We ran revTPSS on AlN (remark: doubtful: it includes the strain energy of another functional's geometry) and found that its formation energy is -1.45 eV per atom. Experimentally, AlN (P63mc) has a formation enthalpy of -318.4 kJ/mol (wurtzite, 300 K).
We ran r²SCAN+rVV10+SOC on SnGe2Sb6S3Te9 in Cm (remark: doubtful: it includes the strain energy of another functional's geometry) and found that its formation energy is -0.15 eV per atom.
When RuPdGe2 in P21 is calculated with DFT-r2SCAN (remark: doubtful: it includes the strain energy of another functional's geometry), the formation energy is -0.28 eV per atom.
We ran MACE-MPA-0+D3(BJ) (machine-learned potential) on a sheet of BiSb3Se2Te4 in Cm (1 layer) and found that its formation energy is -0.16 eV per atom.
When CN2Nb2Ta in Immm is calculated with PET-OMat-S (machine-learned potential), the formation energy is -0.84 eV per atom.
When a nanosheet of ordered Ta0.5Nb0.5S2 in P2/m (1 monolayer) is calculated with PET-MAD-S 1.6 (machine-learned potential) (remark: doubtful: it includes the strain energy of another functional's geometry), the formation energy is -1.18 eV per atom.
We ran SevenNet-0 (machine-learned potential) on ordered Al0.5In1.5CO in P3m1 and found that its formation energy is -0.28 eV per atom.
We ran PET-OMat-S (machine-learned potential) on a nanosheet of Bi2SSeTe and found that its formation energy is -0.29 eV per atom.
We ran PBE+D4 on ordered GaP0.6As0.4 in I-4m2 (remark: doubtful: it includes the strain energy of another functional's geometry) and found that its formation energy is -0.37 eV per atom.
We ran DFT-PBE on Se4SnTi in Imma and found that its formation energy is -0.67 eV per atom.
We ran PBE+D4 on ordered Cs0.5Rb0.5I in R-3m (remark: doubtful: it includes the strain energy of another functional's geometry) and found that its formation energy is -1.73 eV per atom.
We ran PET-OMAD-S+D3(BJ) (machine-learned potential) on ordered W0.5Mo0.5SSe in Pm and found that its formation energy is -0.85 eV per atom.